1. Mg10Cd4SnTe16 (Imm2): r²SCAN, of the electrons alone, at long wavelengths optical refractive index 2.459, birefringence 0.010
2. Zn$_{5}$Ga$_{3}$Al$_{2}$As$_{5}$S$_{5}$ (Pmm2): r2SCAN high-frequency dielectric constant ε$_{∞}$ (r2SCAN) 7.50
3. ReAl$_{2}$(001) surface (Immm): r2SCAN surface energy γ 1.42 J m-2
4. Nb$_{3}$Mo$_{3}$TlIn$_{2}$B$_{6}$ (Immm): r²SCAN+rVV10 net magnetization 0.00 μ_B/atom